formula & symmetry & theory & remark & mean electronic relative permittivity & long-wavelength refractive index (mean over directions) \\
\hline
Ge5Si7 & No. 25 & r2SCAN & doubtful & 12.88 & 3.589 \\
RbBaHgBi & No. 216 & PBEsol & doubtful & 19.68 & 4.437 \\